Calculated properties

When Zn5 cluster on W(110) (lowest flat-lying form) is calculated with r2SCAN+rVV10, the shortest Zn-Zn internuclear distance in the cluster is 2.62 Å, the nearest-neighbour distance to surface W is 2.56 Å, the sum of the Bader charges of the cluster atoms is -0.43 e, the net Hirshfeld spin moment of the cluster is 0.0 Bohr magnetons and the cluster adhesion energy referenced to the unrelaxed gas-phase cluster in its supported shape (positive means bound) is 10.11 eV.